Task: estimate the HSE result for K3H2F (P-3m1).
Answer: computed band gap Eg 4.66 eV

Q: What does r2SCAN+rVV10 give for CoBiSe (Pmn21)?
A: The computed band gap Eg is 0.00 eV.